{"compound": "Ca3PbF8", "space_group": "Pm-3m", "method": "rSCAN", "remark": "doubtful: it includes the strain energy of another functional's geometry", "mixing enthalpy with respect to Fm-3m CaF2 and Fm-3m PbF2 [meV atom⁻¹]": 19.20}